hydroxylated monoclinic HfO₂(-111) with 2.3×10¹⁴ cm⁻² terminal and 2.3×10¹⁴ cm⁻² bridging OH groups, reaction O-H* + O-Hf(OH)3* → (O)2Hf(OH)2* + H2O (condensation; following O-H* + HfCl4 → O-HfCl3* + HCl and then O-HfCl3* + H2O → O-HfCl2(OH)* + HCl and then O-HfCl2(OH)* + H2O → O-HfCl(OH)2* + HCl and then O-HfCl(OH)2* + H2O → O-Hf(OH)3* + HCl; the grafted Hf is bonded to two O and one OH of the surface), surface cell area 1.31 nm² by r²SCAN+rVV10 (remark: not checked against measurements) → energy barrier 0.92 eV, reverse activation barrier measured from the adsorbed final state 0.12 eV, effective energy barrier including the desorption step (largest climb from any state to any later state) 2.06 eV
gas-phase dissociation TiCp(NH2)⁺ → TiCp + NH2⁺ by ωB97M-V//ωB97X-D3(BJ) (remark: not checked against measurements; a ground state's spin is unsure) → energy of dissociation at 0 K 9.38 eV
interstitial O near the a-Al₂O₃/a-InGa₃Zn₂O₈ interface, 1.2 Å into the amorphous Al2O3 from interface 2, bonded to 1 Ga + 1 O + 1 Zn at charge +2, bonded to 2 Al + 1 Zn at charge -2, Fermi level at the VBM of amorphous InGa3Zn2O8, against O2 molecules by DFT (r2SCAN) (remark: one site in one model; not converged with the cell's size; not checked against measurements) → defect formation energy in charge state 0 0.47 eV
CH₃CH(CH₃)OH* → CH₃CH(CH₃)O* + H* on W(110) by optB88-vdW//rev-vdW-DF2 (remark: not checked against measurements) → Δ_rE for separately adsorbed species -1.51 eV
gaseous Ta(O)H2, name: dihydridooxotantalum by ωB97X-D3(BJ) → q_Hirshfeld(Ta) 0.66 e, q_Hirshfeld(O) -0.37 e, Hirshfeld charge per H atom -0.14 e, Hirshfeld spin density on Ta 1.00, Hirshfeld spin density on O -0.01, Hirshfeld spin population ρ_spin of each H 0.01
otherwise H-covered Si(001)-2×1, band of the Si-H stretch of SiH2 bonded to Cl and Ge (2 modes per cell) at the reacting site after the step SiH2Cl2(g) → SiH2Cl* + Cl* (at neighbouring atoms of two dimers in one row (bare Ge and bare Ge)), 2.4 nm² cell by r²SCAN+rVV10 (remark: the product may have lower forms) → mean internuclear distance r of the bonds taking part in the stretch 1.484 Å, axial component of the bond's Cartesian interatomic force constant 16.7 eV/Å²
molybdenite (MoS₂) [P6₃/mmc, no. 194], Be dopant on a Mo site (Be_Mo) by r²SCAN+rVV10 (remark: this charge state isn't settled) → Bader charge on Be for defect charge state q = -3 1.68 e
gas-phase dissociative ionization e⁻ + PH2(vinyl) → PH(vinyl) + H⁺ + 2 e⁻ by CCSD(T)//ωB97X-D3(BJ) (remark: not checked against measurements) → 0 K thermochemical limit for the reaction 16.84 eV
Mo(HCl)(NH2)Cl4 adsorbed on Mo/N-terminated β-Mo2N(001) by rev-vdW-DF2 (remark: some starts fell apart, so it may be short-lived) → Bader charge on the adsorbate (net) -1.28 e, work-function difference between the surface with and without the adsorbate, one adsorbate per 1.08 nm² 0.10 eV, maximum harmonic vibrational wavenumber of the adsorbate 3438 cm-1
gas-phase dissociative electron attachment e⁻ + SiF(NMe2) → Si(NMe2) + F⁻ by CCSD(T)//ωB97X-D3(BJ) (remark: not checked against measurements) → 0 K thermochemical limit for the reaction 2.98 eV
amorphous mixed oxide of indium, gallium and zinc in the atomic proportions 2:1:1, O atom (of a hydroxyl; neighbours Zn at 2.01 Å (which has 4 O), In at 2.29 Å (6 O), In at 2.40 Å (5 O); H at 0.993 Å; 0.99 Å from the defect) at interstitial H (charge +1; as a hydroxyl; nearest metals Zn at 2.3 Å, Zn at 2.3 Å, In at 2.6 Å, Ga at 2.8 Å and In at 3.0 Å), broadening width 1 eV, energies corrected to reproduce the experimental peak in ZnO by LAK with a full core hole on r²SCAN geometries (remark: not checked against measurements; a learned potential made the glass) → O K-edge absorption cross section at the 1st of 2 peaks 1.13 Mb, O K-edge absorption cross section at the 2nd of 2 peaks 1.23 Mb
Si₀.₅Ge₀.₅(100)-(2×1) surface, each dimer atom capped by one H, etch step (*Ge)GeF3 + HF(g) → *GeH + GeF4(g) (HF breaking the last Ge-Ge back bond; once the site has reacted with 2 HF), surface unit cell of 1.22 nm² by transition-state theory on r²SCAN+rVV10 (remark: this method missed its lab check on barriers; a lower path may exist; one random arrangement of the alloy) → log10(rate/s⁻¹) per free site, from the gas at 1 Torr and 25 °C -23.4, log10(rate/s⁻¹) per free site, from the gas at 1 Torr and 250 °C -12.3, log10(rate/s⁻¹) per free site, from the gas at 1 Torr and 600 °C -6.2, log10 of the kinetic constant in s⁻¹ for the adsorbed molecule passing over the barrier at 25 °C -20.5, log10 of the kinetic constant in s⁻¹ for the adsorbed molecule passing over the barrier at 250 °C -6.5, log10 of the kinetic constant in s⁻¹ for the adsorbed molecule passing over the barrier at 600 °C 0.9
formation of GeH₃(OH) and GeCl₃(OH) from HCl and GeCl₂(OH)(OGeH₃) in aqueous solution, 1 M undissociated species in pure water, implicit solvent only by DLPNO-CCSD(T)/CBS//B3LYP-D4 plus ωB97M-V/SMD solvation (remark: checked against only a few measurements) → free energy of reaction ΔG_r (T = 25 °C) -17.0 kJ mol⁻¹
C₂H₅* → C₂H₄* + H* on Al/Rh-terminated RhAl(110) by rev-vdW-DF2 → C–H distance in the transition state, breaking bond 1.35 Å, imaginary frequency of the transition state (magnitude, rigid slab) 451 cm-1, transition-state net Bader charge of the adsorbate -0.11 e, zero-point vibrational energy correction to the forward reaction barrier -0.12 eV
Ru(0001) (clean surface), ordered monolayer of the alkyne C6H10 (R-C≡CH → RCC* + ½ H2, R = butyl) by r²SCAN+rVV10 on rev-vdW-DF2 geometries (remark: not checked against measurements; a small difference, which magnifies errors) → ΔE per added molecule (3.97 → 4.54 molecules/nm², ΔE < 0 favorable) -2.3 eV, ΔE per added molecule (4.54 → 5.29 molecules/nm², ΔE < 0 favorable) -2.7 eV
the gas-phase reaction Ge(OiPr)4 → GeH(OiPr)3 + Me2CO by transition-state theory on PBE0-D3(BJ) (remark: not checked against measurements) → log10[k∞(200 °C)/s⁻¹] -12.8, log10[k∞(300 °C)/s⁻¹] -8.2, log10[k∞(400 °C)/s⁻¹] -5.0
gaseous InH2Ph by PBE0-D3(BJ) → In-H bond length (central atom to ligand) 1.727 Å, In-C bond length (central atom to ligand) 2.140 Å, intrinsic atomic orbital (IAO) charge of the central In atom 0.66 e, net Bader charge on the In center 1.16 e
3C-CSi [F-43m, no. 216], vanadium dopant on a Si site by hybrid DFT (HSE06) → shortest V–C bond length, q = 0 1.96 Å, magnitude of the V displacement from its lattice site for defect charge 0 0.00 Å, shortest V–C bond length, q = -1 2.02 Å, magnitude of the V displacement from its lattice site for defect charge -1 0.00 Å
peroxide defect (q = +2) formed by hole self-trapping in amorphous Ga-Zn oxide with Ga:Zn = 5:1, on atoms within a few Å of an O site at the top of the valence band, originally bonded to Zn at 1.89 Å, Ga at 1.90 Å, Zn at 1.95 Å by DFT (r2SCAN) (remark: a learned potential made the glass; not checked against measurements, and a related check on crystals missed; a single hole may be bound too weakly; one site in one model; the holes would rather be in the valence band) → effective two-electron correlation energy (U_eff) -0.06 eV
the aqueous equilibrium [ZnF(H2O)5]⁺ + F⁻ ⇌ [ZnF2(H2O)4] + H2O by PBE0-D3(BJ)/SMD//B3LYP-D4 with no outer waters (remark: the same calculation in ωB97M-V/SMD missed its lab check; the method's mean absolute error on like measurements is 8.8 log units) → log10 of the stability constant at 25 °C 11.2
an O vacancy in amorphous In-Ga-Zn oxide (In:Ga:Zn = 2:3:1), mean over O sites bonded to 3 In + 1 Zn by DFT (r2SCAN) (remark: a learned potential made the glass; not checked against measurements) → energy relative to the average O site, charge +2 0.09 eV
Pd_S point defect in suspended monolayer 2H-WS₂ by hybrid DFT (HSE06) (remark: such sites, shapes and spins missed their lab check) → μ_spin, net, at charge 0 0.0 μB, nearest-neighbor Pd–W distance in charge state 0 2.66 Å, net Bader charge of Pd in the 0 charge state -0.23 e, μ_spin, net, at charge -1 1 μB, nearest-neighbor Pd–W distance in charge state -1 2.63 Å, net Bader charge of Pd in the -1 charge state -0.26 e
individual B atom on a suspended, defect-free hexagonal bilayer SiO₂ membrane by r²SCAN+rVV10 (remark: r2SCAN+rVV10 missed the one such barrier measured) → ΔE‡ for passage through the sheet (from the landing site) 0.20 eV, energy of the penetration transition state with respect to the isolated atom -0.05 eV, barrier to pass through the sheet from its deepest site 0.37 eV
gas-phase dissociation OMCTS → C8H23O4Si4 (SMILES [CH2][Si]1(C)O[Si](C)(C)O[Si](C)(C)O[Si](C)(C)O1) + H, parent molecule: octamethylcyclotetrasiloxane by ωB97M-V//ωB97X-D3(BJ) (remark: not checked against measurements) → bond dissociation energy at 0 K 4.34 eV